Simulation summary

When WO2F2 (Fmm2) is calculated with HSE06+D3, the net magnetization is 0.00 μB per atom.
We ran r2SCAN meta-GGA on CsLi4Pb2Cl13 (P-1) and found that its net magnetization is 0.00 μB per atom.
When ScAlO3 (P63cm) is calculated with r2SCAN meta-GGA, the net magnetization is 0.00 μB per atom.
We ran r2SCAN meta-GGA on tetragonal LaIrAgGe₂ (P4/nmm, #129) and found that its net magnetization is 0.00 μB per atom.
We ran r2SCAN meta-GGA on rhombohedral K₁₃Mg(PO₄)Te₆ (R3̄m, #166) and found that its net magnetization is 0.00 μB per atom.
We ran r2SCAN meta-GGA on cubic LiRuSn₂ (Fm3̄m, #225) and found that its net magnetization is 0.00 μB per atom.
We ran r2SCAN meta-GGA on orthorhombic PuMgNi (Cmcm, #63) (remark: the magnetic order is undecided) and found that its net magnetization is 1.78 μB per atom.
We ran r2SCAN meta-GGA on trigonal Zn₄Ga (P3̄m1, #164) and found that its net magnetization is 0.00 μB per atom.
When orthorhombic NdRhCuGe₂ (Cmme, #67) is calculated with r2SCAN meta-GGA (remark: 4f moments left out), the net magnetization is 0.00 μB per atom.
When YPtBi (F-43m) is calculated with r2SCAN+rVV10, the net magnetization is 0.00 μB per atom.
When rhombohedral Pb₂CdTeO₆ (R3̄, #148) is calculated with r2SCAN+rVV10, the net magnetization is 0.00 μB per atom.
When orthorhombic BiCl₃ (Fddd, #70) is calculated with r2SCAN+rVV10, the net magnetization is 0.00 μB per atom.
We ran r2SCAN+rVV10 on orthorhombic CrSiO₅ (Cmc2₁, #36) and found that its net magnetization is 0.00 μB per atom.
We ran DFT-LDA on monoclinic NaBaThF₇ (P2₁/m, #11) and found that its net magnetization is 0.00 μB per atom.
When SmPdAg2 (P4/mmm) is calculated with r2SCAN meta-GGA (remark: 4f moments left out), the net magnetization is 0.00 μB per atom.
When Li2BeCl4 (Fd-3m) is calculated with r2SCAN meta-GGA, the net magnetization is 0.00 μB per atom.